We ran optB88-vdW//rev-vdW-DF2 on WCl6* dissociation to WCl5* + Cl* at the (110) surface of tungsten (remark: the same calculation in rev-vdW-DF2 missed its lab check; it probably has a faster way to split) and found that its Ea from the adsorbed reactant is 0.11 eV and its energy of the activated complex relative to the reactant in the gas phase is -3.07 eV.
We ran r²SCAN+rVV10//rev-vdW-DF2 on RuH(PF3)2* dissociation to Ru(PF3)2* + H* at the (0001) surface of ruthenium (remark: the same calculation in rev-vdW-DF2 missed its lab check; a bond is so stretched that an adsorbate may be little more than its pieces; a ligand is bound by another atom than usual) and found that its Ea from the adsorbed reactant is 0.37 eV.
We ran rev-vdW-DF2 on cyclo[CH(O)CHCHCHCH]* → CHCHCHCHCHO* on Rh(111) (remark: this method missed its lab check) and found that its Ea from the adsorbed reactant is 0.67 eV.
We ran RPBE//rev-vdW-DF2 on the Al3Ta(110) surface reaction AlH2(N(CH3)3) → AlH2 + N(CH3)3 (Al termination, all species adsorbed) and found that its Ea from the adsorbed reactant is 0.57 eV.
When the reaction Ir(acac)(CO)2* → Ir(CH3C(O)CC(CH3)O)(CO)2* + H* on Ir(211) (acac: acetylacetonate) is calculated with r²SCAN+rVV10//rev-vdW-DF2 (remark: the same calculation in rev-vdW-DF2 missed its lab check), the Ea from the adsorbed reactant is 1.10 eV and the energy of the activated complex relative to the reactant in the gas phase is -3.99 eV.
When the reaction NiCl* → Ni* + Cl* on Al/Ni-terminated NiAl(110) precovered with 7.5 Al(CH3) per nm² (A = 0.94 nm²) is calculated with RPBE//rev-vdW-DF2 (remark: the layer rearranges into a higher form than its reference, and a lower one may exist; an adsorbed state may be short-lived; the barrier may be too high, as the path starts above the reactants' lowest state; a reactant or product has no intact minimum), the Ea from the adsorbed reactant is 0.54 eV.
When the bond-breaking step that turns adsorbed Rh(C2H5)F3 into adsorbed Rh(C2H5)F2 plus fluorine adatom on Al/Rh-terminated RhAl(110) is calculated with RPBE//rev-vdW-DF2, the Ea from the adsorbed reactant is 0.21 eV.
We ran rev-vdW-DF2 on the dissociation of adsorbed Al(CH3)3 into adsorbed Al(CH3)2 and CH3 on Al-terminated θ-CuAl2(001) with 2.2 preadsorbed acetylacetonate ligands per nm² (1.83 nm² cell, acac: acetylacetonate) (remark: this method missed its lab check on clean surfaces' barriers; the layer has a lower arrangement that the search missed; the layer rearranges into a higher form than its reference, and a lower one may exist; the barrier may be too low, as DFT didn't follow the whole path; getting through the layer probably has a higher barrier) and found that its Ea from the adsorbed reactant is 0.96 eV and its energy of the activated complex relative to the reactant in the gas phase is 0.50 eV.